First-principles data

SrYAuSe3 (Cmcm)
functional: r2SCAN+rVV10
electron density of states mass: 0.50 m_e
effective density of conduction states at 300 K: 8.9e+18 per cm³
distance to the next conduction band: 0.14 eV
hole mass: 0.64 m_e
hole density of states mass: 0.78 m_e
effective density of valence states at 300 K: 1.7e+19 per cm³

Sc2MgO (R3m)
functional: DFT (r2SCAN)
resistivity times mean free path along worst axis: 71.7 ×10⁻¹⁶ Ω m²

GaIn$_{6}$Mg$_{2}$ (C2/m)
functional: DFT (r2SCAN)
permittivity at 633 nm (ε1): -36
permittivity at 633 nm (ε2): 20

defect stannite cadmium indium telluride
functional: r2SCAN+rVV10
formation energy: -0.47 eV per atom